Calculated properties

At the HISS+SOC level, the (10-11) surface of Hf2CN4 (P-3m1) (5.7 Å film) shows an ionization potential (IP) of 6.69 eV.